Simulation summary

gas-phase dissociation AlMe2(GeH3)⁻ → AlMe(GeH3)⁻ + CH3 by ωB97M-V//ωB97X-D3(BJ) (remark: not checked against measurements) => dissociation energy at 0 K 2.40 eV
breakup of free CH2SH⁺ into the SH⁺ fragment ion and its neutral partner CH2, parent molecule: sulfanylmethyl radical by ωB97M-V//ωB97X-D3(BJ) (remark: not checked against measurements) => dissociation energy at 0 K 6.74 eV
the gas-phase dissociation YBr2⁺ → YBr⁺ + Br by ωB97M-V//ωB97X-D3(BJ) (remark: not checked against measurements) => dissociation energy at 0 K 4.19 eV
the gas-phase dissociation SiF(NCO)⁻ → Si(NCO)⁻ + F by ωB97M-V//ωB97X-D3(BJ) (remark: not checked against measurements) => dissociation energy at 0 K 5.93 eV
Cl atom loss from gas-phase Zn(SiCl3)Cl⁻ to give Zn(SiCl3)⁻ by ωB97M-V//ωB97X-D3(BJ) (remark: not checked against measurements) => dissociation energy at 0 K 3.35 eV
gas-phase dissociation AlMe2F⁺ → AlMe2 + F⁺ by ωB97M-V//ωB97X-D3(BJ) (remark: not checked against measurements) => dissociation energy at 0 K 14.78 eV
Br loss from PHBr⁺ to give PH⁺ in the gas phase by ωB97M-V//ωB97X-D3(BJ) (remark: not checked against measurements) => dissociation energy at 0 K 3.86 eV
gas-phase dissociation WF5(NEt2)⁺ → WF5⁺ + NEt2 by ωB97M-V//ωB97X-D3(BJ) (remark: not checked against measurements; the ion is at best metastable) => dissociation energy at 0 K 3.17 eV
gas-phase dissociation PH2Ph⁺ → PH2 + Ph⁺ by ωB97M-V//ωB97X-D3(BJ) (remark: not checked against measurements) => dissociation energy at 0 K 3.29 eV
the gas-phase dissociation CoCp(CO)(NH3)⁺ → CoCp(CO)⁺ + NH3 by ωB97M-V//ωB97X-D3(BJ) (remark: not checked against measurements; a ground state's spin is unsure) => dissociation energy at 0 K 1.94 eV
gas-phase reaction ReO3F⁻ → ReO2F + O⁻ by ωB97M-V//ωB97X-D3(BJ) (remark: not checked against measurements) => dissociation energy at 0 K 6.12 eV
breakup of free SiCl(NCO)⁺ into the NCO⁺ fragment ion and its neutral partner SiCl by ωB97M-V//ωB97X-D3(BJ) (remark: not checked against measurements) => dissociation energy at 0 K 7.08 eV
the gas-phase dissociation Mo(O)MeCl⁻ → Mo(O)Me + Cl⁻ by ωB97M-V//ωB97X-D3(BJ) (remark: not checked against measurements) => dissociation energy at 0 K 2.72 eV
the gas-phase dissociation PdH2⁺ (rearranged) → PdH⁺ + H by ωB97M-V//ωB97X-D3(BJ) (remark: not checked against measurements) => dissociation energy at 0 K 3.11 eV
cleavage of free RuCl2(NH2)⁺ into RuCl2 and NH2 with the charge remaining on RuCl2 by ωB97M-V//ωB97X-D3(BJ) (remark: not checked against measurements) => dissociation energy at 0 K 3.20 eV
gas-phase reaction RuI2(CO)2⁻ → RuI(CO)2 + I⁻ by ωB97M-V//ωB97X-D3(BJ) (remark: not checked against measurements) => dissociation energy at 0 K 2.22 eV
cleavage of free Rh(PF3)3⁺ into Rh(PF3)2 and PF3 with the charge remaining on Rh(PF3)2 by ωB97M-V//ωB97X-D3(BJ) (remark: not checked against measurements) => dissociation energy at 0 K 1.46 eV
Bi + S⁺ dissociation channel of gas-phase BiS⁺ by ωB97M-V//ωB97X-D3(BJ) (remark: not checked against measurements) => dissociation energy at 0 K 5.84 eV
the gas-phase dissociation Ga(MeCp)Me⁺ → Ga(MeCp) + CH3⁺ by ωB97M-V//ωB97X-D3(BJ) (remark: not checked against measurements) => dissociation energy at 0 K 4.80 eV
the gas-phase dissociation Ru(C4H6)(CO)3⁺ → Ru(CO)3⁺ + 1,3-C4H6, ligand: butadiene by ωB97M-V//ωB97X-D3(BJ) (remark: not checked against measurements) => dissociation energy at 0 K 2.39 eV
the gas-phase dissociation SiBrI2⁻ → SiBrI⁻ + I by ωB97M-V//ωB97X-D3(BJ) (remark: not checked against measurements) => dissociation energy at 0 K 3.09 eV
gas-phase release of a singly charged hydrogen cation from (CF3)2CHOH⁺ to form CF3CH(O)CF3, parent molecule: hexafluoroisopropanol by ωB97M-V//ωB97X-D3(BJ) (remark: not checked against measurements) => dissociation energy at 0 K 6.75 eV
gas-phase dissociation W(OMe)3⁻ → W(OMe)2 + OCH3⁻ by ωB97M-V//ωB97X-D3(BJ) (remark: not checked against measurements; a ground state's spin is unsure) => dissociation energy at 0 K 2.24 eV
gas-phase dissociation SiEt2Cl⁻ → SiEtCl⁻ + C2H5 by ωB97M-V//ωB97X-D3(BJ) (remark: not checked against measurements) => dissociation energy at 0 K 3.01 eV